{"formula": "Hf3Zn3N", "sg": "Fd-3m", "case": "La dopant on a Hf site, on 1 of 12 sublattice sites", "xc": "rev-vdW-DF2", "mean density of states in a window of roughly ±0.4 eV centred on E_F [states/eV per atom]": 0.580}
{"formula": "Sc5BiTe4", "sg": "C2/m", "case": "Se dopant on a Te site (site 1 of 2), on 1 of 12 sublattice sites", "xc": "HSE", "mean density of states in a window of roughly ±0.4 eV centred on E_F [states/eV per atom]": 0.455}
{"formula": "ScFe4Ga", "sg": "F-43m", "case": "neutral Fe vacancy defect, 24 atoms/cell", "xc": "HISS", "mean density of states in a window of roughly ±0.4 eV centred on E_F [states/eV per atom]": 0.313, "spin polarization near the Fermi level [%]": -22.85, "net magnetic moment of the simulation cell (spin only) [μB]": 40.57, "largest local magnetic moment (spin contribution) [μB]": 3.173}
{"formula": "MgCd2Zn2Se5", "sg": "R3m", "case": "neutral Se vacancy defect (next to 1 Cd and 3 Mg), 40 atoms/cell", "xc": "HSE", "calculated widest band gap in the vicinity of the Fermi level [eV]": 1.930, "calculated energy gap between occupied and unoccupied states [eV]": 1.930}
{"formula": "Mg3Al2SiO8", "sg": "Cm", "xc": "HSE", "calculated energy band gap [eV]": 5.34}
{"formula": "V3B2", "sg": "P4/mbm", "case": "Co dopant on a vanadium site (12-fold site), on 1 of 18 sublattice sites", "xc": "r²SCAN", "mean density of states in a window of roughly ±0.4 eV centred on E_F [states/eV per atom]": 0.372, "spin polarization near the Fermi level [%]": 4.70, "net magnetic moment of the simulation cell (spin only) [μB]": 2.114, "largest local magnetic moment (spin contribution) [μB]": 1.575}
{"formula": "α-Al2O3", "sg": "R-3c", "case": "Mn substituting for Al, 1 in 16", "xc": "mBJ", "net magnetic moment of the simulation cell (spin only) [μB]": 4, "largest local magnetic moment (spin contribution) [μB]": 3.550}
{"formula": "Ca4MgCdP2As2", "sg": "Cm", "xc": "r²SCAN", "atomic volume [A^3/atom]": 24.7}
{"formula": "FrRbO4", "sg": "C2/m", "case": "(0 1 0) slab, 6.4-Å-thick slab", "xc": "GGA-PBEsol", "mean density of states in a window of roughly ±0.2 eV centred on E_F [states/eV per atom]": 2.125}
{"formula": "Mg3Al2GeO8", "sg": "Cm", "case": "neutral O vacancy (site 6 of 8), 28-atom cell, from the pure elements", "xc": "HSE", "remark": "doubtful: it includes the strain energy of another functional's geometry", "energy of formation [eV]": 6.78}
{"formula": "Ti2Pd3", "sg": "Cmcm", "case": "(1 1 0) slab, 17.8-Å-thick slab", "xc": "GGA-PBEsol", "work function Φ [eV]": 3.98}
{"formula": "RbHgF2Br", "sg": "P21/m", "case": "(1 1 0) slab, 15.6-Å-thick slab", "xc": "r²SCAN", "ionization energy [eV]": 7.01}
{"formula": "Ti5GeSb2", "sg": "C2/c", "case": "In dopant on a Ge site, on 1 of 4 sublattice sites", "xc": "DFT-LDA", "mean density of states in a window of roughly ±0.4 eV centred on E_F [states/eV per atom]": 0.944}
{"formula": "InSn2", "case": "(001)-oriented slab, roughly 7 Å in thickness, outermost Sn sites occupied by Pb", "xc": "sX-LDA", "work function Φ [eV]": 3.81}
{"formula": "Co4InSe8", "sg": "I-4m2", "case": "S substituting for Se (3-fold site), 1 in 16", "xc": "r²SCAN-L", "substitution energy [eV]": -0.12}
{"formula": "Ta3Nb4Rh", "sg": "P4/mmm", "case": "(1 1 0) slab, 6.9-Å-thick slab", "xc": "GGA-PBEsol", "work function Φ [eV]": 4.60}